Computed values

Formula; System; Functional; Remark; Result
Al(CH3) adsorbed on Al-terminated Al3Ta(110) precovered with 9.3 C per nm²; 1.4 nm² cell; rev-vdW-DF2; "the surface itself rearranges; the layer rearranges into a lower form than its reference; the layer has a lower arrangement that the search missed; the search may have missed a lower arrangement of the layer; may include a further rebuilding of the surface"; "shortest aluminum-aluminum bond from adsorbate to surface 2.94 Å; intra-adsorbate Al–C bond length 1.97 Å; intra-adsorbate C–H bond length 1.10 Å"
AlH3(N(CH3)3) adsorbed on Al/Rh-terminated RhAl(110) precovered with 15.8 Al per nm²; 1.01 nm² of surface per periodic cell; rev-vdW-DF2; "the surface itself rearranges; an adsorbed state may be short-lived"; "shortest aluminum-aluminum bond from adsorbate to surface 2.75 Å; nearest-neighbour H_ads–Al_surf distance 1.72 Å; intra-adsorbate Al–N bond length 2.15 Å; intra-adsorbate C–N bond length 1.48 Å; longest Al-H bond length in the adsorbate 1.80 Å"